PBEsol on r2SCAN+rVV10 geometries gives scandium replacing aluminum paired with oxygen replacing nitrogen at the 180-degree domain wall on (10-10) in wurtzite AlN (the zigzag inversion boundary IDB*, charge +1, defect at (0.333, 0.667, 0) and (-0.333, 0.333, 0) of the non-polar parent's cell, one defect per 185 Å² of wall) (remark: not checked against measurements; uncorrected for its images' field, which can attract the wall) a defect–domain-wall binding energy (positive = attractive) of 0.226 eV and a magnitude of the defect energy difference between the two domains of 0.000 eV.
PBEsol gives ZrO2 (polar orthorhombic, No. 29) doped with Sc on 6.25% of cation sites and F on 3.12% of anion sites (stress-free, one quasi-random Zr30Sc2O62F2 cell, single domain, axis 1 the long one and 3 along the polarization as counted from fluorite) (remark: not checked against measurements) a stiffness coefficient C11 of 358 GPa, a stiffness coefficient C22 of 367 GPa, a stiffness coefficient C33 of 361 GPa, a stiffness coefficient C23 of 124 GPa, a stiffness coefficient C13 of 108 GPa and a stiffness coefficient C12 of 141 GPa.
one-shot HSE06 on r2SCAN+rVV10 orbitals and geometries predicts that a free-standing (001) film of 3 cation layers cut from polar orthorhombic (Pca21) HfO2 (polar axis c, 1×2 cell, with 1 × (O²⁻ added on the positive face and O²⁻ taken off on the negative face) per 52 Å² cell) (remark: not checked against measurements; it may have no barrier to the lower form; only metastable; the k-mesh can miss a band edge) has a bulk-based EA of the positively polarized surface of 3.13 eV and an electron affinity from the bulk CBM at the negative polar surface of 2.36 eV.
transition-state theory on HSE06-D3(BJ)//r2SCAN+rVV10 gives the reaction Mo(NMe2)3* + H2 → MoH(NMe2)2* + HNMe2 on amorphous Si3N4 with 4.3 NH2 and 4.3 NH per nm², carrying the product of N-H* + Mo(NMe2)4 → N-Mo(NMe2)3* + HNMe2 (1.16 nm² cell, gas at 10 Pa) (remark: not checked against measurements; its edge-sharing tetrahedra may be unusually reactive; one patch of a glass that a learned potential made; the reference surface relaxed to a lower form; the slab has a lower form) a k_B T² d ln k/dT for the reaction from the adsorbed state at 250 °C of 0.86 eV, a base-10 logarithm of the unimolecular rate constant from the adsorbed state in s⁻¹ at 250 °C of 4.9 and a log10 of the reactive sticking coefficient at 250 °C of -12.9.
scalar-relativistic CCSD(T) gives the aluminum–molybdenum neutral-atom pair in isolation (lowest electronic state found, relative to the separate atoms) (remark: not checked against measurements) an interatomic potential at 0.25 Å of 6195.5 eV, an interatomic potential at 0.3 Å of 4039.3 eV, an interatomic potential at 0.35 Å of 2784.1 eV, an interatomic potential at 0.4 Å of 2005.1 eV, an interatomic potential at 0.45 Å of 1468.2 eV and an interatomic potential at 0.5 Å of 1071.4 eV.
ωB97M-V//ωB97X-D3(BJ) predicts that the gas-phase dissociation CH4 → CH3 + H (remark: not checked against measurements) has a 0 K bond dissociation energy of 4.46 eV.
BEEF-vdW on rescaled rev-vdW-DF2 geometries predicts that substitutional C at a top-layer Al site of the Al-terminated Al3Ta(110) surface (C relaxes off the site) (remark: the same calculation in rev-vdW-DF2 missed its lab check on pure metals) has a ΔE_f(C_Al) vs. CH4(g) − 2 H2(g) and solid Al of 3.55 eV and a ΔE_seg (this site minus the equivalent site at 5.3 Å depth) of -0.51 eV.
transition-state theory on rev-vdW-DF2//r2SCAN+rVV10 predicts that the reaction [C4H10O3P]* + Ru(tmm)(CO)3 → [C4H10O3P]Ru(tmm)(CO)2* + CO (Ru(tmm)(CO)3 = tricarbonyl(trimethylenemethane)ruthenium) at a full inhibitor layer of butylphosphonic acid (bound by BuPO3H2 → PC4H10O3* + ½ H2; 5.6 per nm²) on bare TiN(100) (1.78 nm² cell, gas at 10 Pa) (remark: not checked against measurements; from a constrained structure, not a true saddle; its electronic state is in doubt; the final products' energy is unknown; with estimated vibrations) has a log10 of the net rate per site in s⁻¹ at 150 °C, for this reaction in the absence of competing ones of -111.5, a log10 of the net rate per site in s⁻¹ at 250 °C, for this reaction in the absence of competing ones of -90.6 and a log10 of the net rate per site in s⁻¹ at 350 °C, for this reaction in the absence of competing ones of -76.4.